We ran r2SCAN with HSE06 band edges on Si(110) covered by ScSi, with Be segregation (remark: this method failed its lab check) and found that its Schottky barrier height for electrons is 0.48 eV and its Schottky barrier height for holes is 0.64 eV.